First-principles data

(11-20)-oriented Au₂SbTe surface [R-3m], thickness t = 6.1 Å by MACE-MPA-0 (machine-learned potential) -> surface energy 0.41 J/m²